Calculated properties

a Si dangling bond (backed by three Si) with added OH near the interface of nitrided SiO2 on Si(001) (1.4 Å into the Si from interface 1) was studied in HSE06 hybrid DFT (remark: one site in one model; shallow levels aren't counted; a lower structure may be missing), where its stable charge across the gap of Si equals 0.00 e.